With scalar-relativistic LDA, we obtain for the C + Co system (two neutral atoms in free space) (vs. Ecm, classical scattering on the repulsive part of V(r), lowest state found) (remark: not checked against measurements) a MTCS at 100 eV of 1.71 Å², a MTCS at 300 eV of 1.04 Å², a MTCS at 1000 eV of 0.495 Å² and a MTCS at 3000 eV of 0.204 Å².
Calculations on the Na + Sr system (two neutral atoms in free space) (vs. Ecm, classical scattering on the repulsive part of V(r), lowest state found) with scalar-relativistic LDA (remark: not checked against measurements) yield a MTCS at 100 eV of 3.44 Å², a MTCS at 300 eV of 1.89 Å², a MTCS at 1000 eV of 0.930 Å² and a MTCS at 3000 eV of 0.421 Å².
With scalar-relativistic PBE0, we obtain for the V + Tl system (two neutral atoms in free space) (vs. Ecm, classical scattering on the repulsive part of V(r), lowest state found) (remark: not checked against measurements) a MTCS at 100 eV of 4.81 Å², a MTCS at 300 eV of 2.94 Å², a MTCS at 1000 eV of 1.62 Å² and a MTCS at 3000 eV of 0.873 Å².
Calculations on the As + Rb system (two neutral atoms in free space) (vs. Ecm, classical scattering on the repulsive part of V(r), lowest state found) with scalar-relativistic LDA (remark: not checked against measurements) yield a MTCS at 100 eV of 4.46 Å², a MTCS at 300 eV of 2.69 Å², a MTCS at 1000 eV of 1.44 Å² and a MTCS at 3000 eV of 0.758 Å².
With scalar-relativistic LDA, we obtain for the Cs + Pt system (two neutral atoms in free space) (vs. Ecm, classical scattering on the repulsive part of V(r), lowest state found) (remark: not checked against measurements) a MTCS at 100 eV of 5.65 Å², a MTCS at 300 eV of 3.83 Å², a MTCS at 1000 eV of 2.26 Å² and a MTCS at 3000 eV of 1.27 Å².
Calculations on the B + Rb system (two neutral atoms in free space) (vs. Ecm, classical scattering on the repulsive part of V(r), lowest state found) with scalar-relativistic ωB97M-V (remark: not checked against measurements) yield a MTCS at 100 eV of 2.56 Å², a MTCS at 300 eV of 1.35 Å², a MTCS at 1000 eV of 0.582 Å² and a MTCS at 3000 eV of 0.236 Å².
With scalar-relativistic MP2, we obtain for the La + Hf system (two neutral atoms in free space) (vs. Ecm, classical scattering on the repulsive part of V(r), lowest state found) (remark: not checked against measurements; far from CCSD(T), as second order isn't enough) a MTCS at 100 eV of 5.62 Å², a MTCS at 300 eV of 3.67 Å² and a MTCS at 1000 eV of 2.12 Å².
With scalar-relativistic r2SCAN, we obtain for the Rh + Bi system (two neutral atoms in free space) (vs. Ecm, classical scattering on the repulsive part of V(r), lowest state found) (remark: not checked against measurements) a MTCS at 100 eV of 5.76 Å², a MTCS at 300 eV of 3.79 Å², a MTCS at 1000 eV of 2.18 Å² and a MTCS at 3000 eV of 1.22 Å².
With scalar-relativistic PBE0, we obtain for the La + Os system (two neutral atoms in free space) (vs. Ecm, classical scattering on the repulsive part of V(r), lowest state found) (remark: not checked against measurements) a MTCS at 100 eV of 5.33 Å², a MTCS at 300 eV of 3.69 Å², a MTCS at 1000 eV of 2.21 Å² and a MTCS at 3000 eV of 1.25 Å².
Calculations on an isolated pair of neutral Pt atoms (lowest electronic state found, classical scattering by the repulsive part of the potential, by centre-of-mass energy) with scalar-relativistic PBE0 (remark: not checked against measurements) yield a MTCS at 100 eV of 5.56 Å², a MTCS at 300 eV of 3.76 Å², a MTCS at 1000 eV of 2.27 Å² and a MTCS at 3000 eV of 1.34 Å².
Calculations on the He + Pt system (two neutral atoms in free space) (vs. Ecm, classical scattering on the repulsive part of V(r), lowest state found) with scalar-relativistic Hartree-Fock (remark: not checked against measurements) yield a MTCS at 100 eV of 1.68 Å², a MTCS at 300 eV of 0.911 Å², a MTCS at 1000 eV of 0.401 Å² and a MTCS at 3000 eV of 0.161 Å².
With scalar-relativistic CCSD(T), we obtain for the Sb + W system (two neutral atoms in free space) (vs. Ecm, classical scattering on the repulsive part of V(r), lowest state found) (remark: not checked against measurements) a MTCS at 100 eV of 5.68 Å².
With scalar-relativistic MP2, we obtain for the Ar + Au system (two neutral atoms in free space) (vs. Ecm, classical scattering on the repulsive part of V(r), lowest state found) (remark: not checked against measurements) a MTCS at 100 eV of 4.34 Å², a MTCS at 300 eV of 2.71 Å² and a MTCS at 1000 eV of 1.50 Å².
With scalar-relativistic CCSD(T), we obtain for an isolated pair of neutral Ga and Ir atoms (lowest electronic state found, classical scattering by the repulsive part of the potential, by centre-of-mass energy) (remark: not checked against measurements) a MTCS at 100 eV of 4.54 Å².
With scalar-relativistic MP2, we obtain for the C + Br system (two neutral atoms in free space) (vs. Ecm, classical scattering on the repulsive part of V(r), lowest state found) (remark: not checked against measurements) a MTCS at 100 eV of 2.46 Å², a MTCS at 300 eV of 1.37 Å², a MTCS at 1000 eV of 0.612 Å² and a MTCS at 3000 eV of 0.259 Å².
With scalar-relativistic r2SCAN, we obtain for the S + In system (two neutral atoms in free space) (vs. Ecm, classical scattering on the repulsive part of V(r), lowest state found) (remark: not checked against measurements; the basis may hold a barely bound electron too tightly) a MTCS at 3000 eV of 0.623 Å².